LiIn(CO3)2 in C2/c | HSE06 (remark: without LO-TO splitting) | highest optical phonon frequency at Γ: 1577 cm⁻¹
ScC2O3 in C2/m, monoclinic | r²SCAN+rVV10 (remark: without LO-TO splitting) | highest optical phonon frequency at Γ: 1860 cm⁻¹
CuAgTl2S2 in Pccm, orthorhombic | r²SCAN (remark: without LO-TO splitting) | highest optical phonon frequency at Γ: 244 cm⁻¹
Re5Mo6Cs9O40 in P1, triclinic | r²SCAN (remark: without LO-TO splitting) | highest optical phonon frequency at Γ: 1004 cm⁻¹
AuNaTe in Cmcm, orthorhombic | HSE06 (remark: without LO-TO splitting) | highest optical phonon frequency at Γ: 191 cm⁻¹
CuAl2Ge2As5 in C2 | r²SCAN+rVV10 (remark: without LO-TO splitting) | highest optical phonon frequency at Γ: 366 cm⁻¹
Li2ThAs2 in P-3m1 | HSE06+D3 (remark: without LO-TO splitting) | highest optical phonon frequency at Γ: 398 cm⁻¹
KSbP2Se6 in P21, monoclinic | r²SCAN+rVV10 (remark: without LO-TO splitting) | highest optical phonon frequency at Γ: 517 cm⁻¹
Al3Li4Ge3O12Cl sodalite | r²SCAN (remark: without LO-TO splitting) | highest optical phonon frequency at Γ: 908 cm⁻¹
BiTeCl in P63mc, hexagonal | r²SCAN+rVV10 (remark: without LO-TO splitting) | highest optical phonon frequency at Γ: 196 cm⁻¹
TiNbO3N in P-1 | r²SCAN (remark: without LO-TO splitting) | highest optical phonon frequency at Γ: 809 cm⁻¹
InCs2F5 in P4/mmm, tetragonal | r²SCAN (remark: without LO-TO splitting) | highest optical phonon frequency at Γ: 488 cm⁻¹